| Compound | Case | Functional | Remark | Harmonic wavenumber [cm-1] |
|---|---|---|---|---|
| fully dehydroxylated α-quartz SiO2(0001) (siloxane-terminated) | gain peak (mostly the symmetric N-C stretch of CH3 bonded to N) in the infrared difference spectrum (after less before, reacting groups only, field normal to the surface, 20 cm-1 line width) of the step SiMe3(NMe2) → SiMe3* + NMe2*, A_cell = 1.4 nm² | r2SCAN+rVV10 | such values missed their lab check in r2SCAN+rVV10; the product may have lower forms | 1020 |